Simulation summary

Task: estimate the RPBE//rev-vdW-DF2 result for CC(O)CC(C)O* → CC(O)CCO* + C* on Mo(321) (remark: not checked against measurements).
Answer: reaction energy for separately adsorbed reactants and products -0.10 eV

Task: estimate the r2SCAN-D4//ωB97X-D3(BJ) result for gaseous MoO2Cl(NH2) (name: amidochlorodioxomolybdenum) (remark: not checked against measurements).
Answer: vertical IE 10.56 eV, adiabatic ionization potential 10.18 eV and EA_vert 0.58 eV